Simulation summary

r²SCAN+rVV10 with HSE06 band edges predicts that an A15 W(111) contact to rhombohedral InSe(0001) (remark: this method failed a lab check: a barrier's change between two metals on one substrate) has an n-type barrier height of 0.73 eV and a p-type barrier height of 0.39 eV.